Calculated properties

At the r²SCAN+rVV10 level, trigonal Y2CClF in No. 156 shows a bulk modulus of 77 GPa.

At the r²SCAN+rVV10 level, tetragonal SrCaAl4Te8 (strontium calcium aluminum telluride) in No. 89 shows a density of 4.62 g/cm³, an energy above competing phases of 21 meV/atom and a cohesive energy of 3.72 eV/atom.

At the r2SCAN level, Ba4AgTa3O12 in R-3 shows a density of 7.87 g/cm³, an energy above competing phases of 22 meV/atom and a cohesive energy of 6.50 eV/atom.

At the r²SCAN+rVV10 level, Ba4Zn5As4O3 in C2221 shows a density of 6.06 g/cm³, an energy above competing phases of 26 meV/atom and a cohesive energy of 3.83 eV/atom.

At the r²SCAN+rVV10 level, trigonal KCa7InSn6Te7O42 in No. 143 shows a density of 5.20 g/cm³, an energy above competing phases of 51 meV/atom and a cohesive energy of 4.73 eV/atom.

According to r²SCAN+rVV10, monoclinic ZnInAsTe in No. 9 (spin-unpolarized) has a volume of 28.1 Å³ per atom.

According to r²SCAN+rVV10, KSr9Cu9P9 in R3m has a density of 4.54 g/cm³, an energy above competing phases of 34 meV/atom, a cohesive energy of 4.02 eV/atom and a states at Fermi level of 0.10 per eV per atom.

According to HSE06, hexagonal Zr2N2Se in No. 194 has a calculated band gap of 1.14 eV.